Simulation summary

Q: What does DD-PBE0 on r²SCAN+rVV10 cells give for organosilicate glass (SiCOH) with one methyl group to three Si (remark: the glass is a bond-switching model)?
A: The calculated gap with tail states is 10.12 eV.